First-principles data

lanthanum gallium germanide La3Ga2Ge4, (001)-oriented slab, around 8 Å in thickness, indices relative to the ordered structure's axes, outermost Ga exchanged for Zn by DFT-PBEsol => mean distance to the nearest neighbour 2.673 Å, height between the outermost atoms 6.265 Å, distance from a replaced site to the nearest atom of the rest of the film 2.442 Å
ScInN2 (space group R3m), Sb substituting for N (site 1 of 8), 1 in 24 by DFT-HSE06 => calculated widest gap near the Fermi level 1.029 eV, calculated gap between filled and empty levels 1.029 eV
scandium copper selenide ScCuSe2 (space group #164) by DFT-PBEsol => calculated band gap 0.00 eV
yttrium niobium nitride YNbN2 (space group #194), (11-20) face, 6.3 Å thick by DFT (LDA) => calculated band gap 0.00 eV
L12 Pt3Ag (space group #221), Pb incorporated on the Ag sublattice (PbAg), 25% Pb substitution by LDA+SOC => density of states within about 0.4 eV of the Fermi level 0.930 states/eV per atom
Si11C3 (space group Cm) by GFN1-xTB (tight binding) => density of states within about 0.4 eV of the Fermi level 0.102 states/eV per atom
calcium zinc silicide Ca3Zn2Si4 (space group #12) by OFR2 => density of states within about 0.2 eV of the Fermi level 0.285 states/eV per atom
HfTe5 (hafnium pentatelluride) (space group #8), nanosheet, thickness of 2 layers by N12-SX => electron affinity 4.01 eV
ruthenium osmium telluride RuOsTe4 (space group #10), (110) face, 12.8 Å thick by DFT-PBEsol => calculated band gap 0.32 eV
intermetallic Sc2MnRh3 (11-20) surface (space group #164), 8.8 Å thick by DFT-r2SCAN => net magnetic moment 0.75 μB per atom
bismuth aluminum oxide BiAlO3 (space group #54) by GW (G₀W₀@r²SCAN) => calculated smallest direct gap 3.738 eV
intermetallic Sc4AgCu2Ga (10-10) surface (space group #166), 4.0 Å thick by DFT-r2SCAN => work function 3.30 eV
intermetallic MoPt12In3 (space group #123), neutral Pt monovacancy (VPt) (site 2 of 5), supercell size: 32 atoms by DFT-HSE06 => density of states within about 0.4 eV of the Fermi level 0.471 states/eV per atom
intermetallic Ca2Au3Bi (space group #191) by DFT-r2SCAN => lattice constant a 9.664 Å, lattice constant c 3.582 Å
intermetallic La3Pd2Ag (11-20) surface (space group #167), 3.8 Å thick by DFT-r2SCAN (remark: doubtful: the cell's symmetry or starting geometry may have kept it from a lower structure) => density of states within about 0.2 eV of the Fermi level 0.834 states/eV per atom
InSeS (space group Cm) by r²SCAN+D3(BJ) => volume 24.4 Å³ per atom